Simulation summary

r²SCAN run on Mg₂ZrRh₄Sn (P4/mmm), Mössbauer hyperfine parameters of 119Sn finished: isomer shift (IS) at the Sn site relative to CaSnO₃ or SnO₂ = 1.24 mm/s, ΔEQ(Sn) = 0.00 mm/s
r²SCAN run on Tl2BeSnF6 (P1), 119Sn Mössbauer spectrum finished: isomer shift (IS) at the Sn site relative to CaSnO₃ or SnO₂ = 3.18 mm/s, ΔEQ(Sn) = 2.29 mm/s, electric field gradient Vzz at Sn = -26.9 ×10²¹ V/m², electric field gradient asymmetry η at the tin nucleus = 0.41
r²SCAN run on La3Rh2IrSn3 (P-62m), 119Sn Mössbauer spectrum finished: isomer shift (IS) at the Sn site relative to CaSnO₃ or SnO₂ = 1.79 mm/s, ΔEQ(Sn) = 0.66 mm/s, electric field gradient Vzz at Sn = -7.59 ×10²¹ V/m², electric field gradient asymmetry η at the tin nucleus = 0.57
r2SCAN+rVV10 run on Li₂PaSnCl₈ (P1̄), Mössbauer hyperfine parameters of 119Sn finished: isomer shift (IS) at the Sn site relative to CaSnO₃ or SnO₂ = 4.34 mm/s, ΔEQ(Sn) = 0.85 mm/s, electric field gradient Vzz at Sn = -9.43 ×10²¹ V/m², electric field gradient asymmetry η at the tin nucleus = 0.72
r²SCAN run on Ag₂GaSn (P4/mmm), Mössbauer hyperfine parameters of 119Sn finished: isomer shift (IS) at the Sn site relative to CaSnO₃ or SnO₂ = 2.38 mm/s, ΔEQ(Sn) = 0.06 mm/s
r²SCAN run on Nb2SnC (C2/m), 119Sn Mössbauer spectrum finished: isomer shift (IS) at the Sn site relative to CaSnO₃ or SnO₂ = 2.03 mm/s, ΔEQ(Sn) = 2.49 mm/s, electric field gradient Vzz at Sn = -29.1 ×10²¹ V/m², electric field gradient asymmetry η at the tin nucleus = 0.45
r²SCAN run on CdCrSnS4 (Imma), 119Sn Mössbauer spectrum finished: isomer shift (IS) at the Sn site relative to CaSnO₃ or SnO₂ = 2.47 mm/s, ΔEQ(Sn) = 0.29 mm/s, electric field gradient Vzz at Sn = -3.30 ×10²¹ V/m², electric field gradient asymmetry η at the tin nucleus = 0.53
r²SCAN run on CaMgAgSn₂ (I4̄m2), Mössbauer hyperfine parameters of 119Sn finished: isomer shift (IS) at the Sn site relative to CaSnO₃ or SnO₂ = 1.87 mm/s, ΔEQ(Sn) = 0.89 mm/s, electric field gradient Vzz at Sn = -9.92 ×10²¹ V/m², electric field gradient asymmetry η at the tin nucleus = 0.70
r²SCAN run on La₃ZnSn (C2/m), Mössbauer hyperfine parameters of 119Sn finished: isomer shift (IS) at the Sn site relative to CaSnO₃ or SnO₂ = 1.92 mm/s, ΔEQ(Sn) = -0.73 mm/s, electric field gradient Vzz at Sn = 8.78 ×10²¹ V/m², electric field gradient asymmetry η at the tin nucleus = 0.01
r2SCAN+rVV10 run on Fr2SnBi2 (Ibam), 119Sn Mössbauer spectrum finished: isomer shift (IS) at the Sn site relative to CaSnO₃ or SnO₂ = 2.02 mm/s, ΔEQ(Sn) = 0.07 mm/s, electric field gradient Vzz at Sn = -0.81 ×10²¹ V/m², electric field gradient asymmetry η at the tin nucleus = 0.73
r²SCAN run on Y₆SnAs₂S₃ (C2/m), Mössbauer hyperfine parameters of 119Sn finished: isomer shift (IS) at the Sn site relative to CaSnO₃ or SnO₂ = 1.93 mm/s, ΔEQ(Sn) = -0.27 mm/s, electric field gradient Vzz at Sn = 3.19 ×10²¹ V/m², electric field gradient asymmetry η at the tin nucleus = 0.44
r²SCAN run on Sc₃Zn₂Sn (Cmmm), Mössbauer hyperfine parameters of 119Sn finished: isomer shift (IS) at the Sn site relative to CaSnO₃ or SnO₂ = 1.86 mm/s, ΔEQ(Sn) = -0.56 mm/s, electric field gradient Vzz at Sn = 5.90 ×10²¹ V/m², electric field gradient asymmetry η at the tin nucleus = 0.97